Simulation summary

## Cu3KO4 (P4/mmm, #123)
r2SCAN+rVV10 results
largest atomic moment: 0.53 μB
magnetisation: 0.00 T
lead of parallel spins over the best other order: -99 meV per magnetic atom